r²SCAN+rVV10 run on Cu3 Ni1 [C2/m, monoclinic], neutral V_Cu center (site 1 of 3), 32-atom host supercell, Ni-rich regime finished: formation energy = 1.59 eV
GGA-PBEsol run on ordered Sn0.2Ge0.8Se0.8Te0.2 [Cm, monoclinic], neutral V_Ge center (site 4 of 4), relative to the pure elements, supercell of 30 atoms finished: formation energy = 0.37 eV